| Crystal | Space group | Case | Method | Bond length P-N (the shortest at the defect) [Å] | Net spin moment [μB] |
|---|---|---|---|---|---|
| Si2N2O | Cmc21 | P on Si's site next to P on Si's site, charge 0, C1 symmetry | r2SCAN | 1.533 | 0 |